Computed values

rVV10 predicts that Ge substituting for As in AsOF (P21/c) (1 in 8) has a total spin moment per cell of 1 Bohr magnetons and a largest single-site spin moment (m_max) of 0.167 Bohr magnetons.
r²SCAN predicts that the ZnRh5Mo4(101) surface (P4/mmm) (t_film = 10.8 Å) has a DOS near EF (about ±0.2 eV) of 0.734 states/eV per atom.
HSE06 gives NbK2RbO4 (I-42m) a calculated band gap of 5.16 eV.
PBEsol predicts that GaNiRh2Sc4 (R-3m) has a DOS near EF (about ±0.4 eV) of 0.603 states/eV per atom.
TM predicts that RbK2Ag3C6 (C2/m) has a formation enthalpy of 0.44 eV per atom.
vdW-DF-C09 gives the CoIrLa6(10-10) surface (R-3) (t_film = 7.8 Å) (remark: doubtful: it includes the strain energy of another functional's geometry) an E_surf of 0.93 J/m².
r²SCAN gives the SnSeTe(010) surface (Pnma) (t_film = 8.1 Å) a conduction band minimum below the vacuum level of 4.50 eV.
PET-MAD-S 1.6 (machine-learned potential) gives the (110) surface of Nb3Ru4Al (P4/mmm) (4.3 Å film) an E_surf of 2.17 J/m².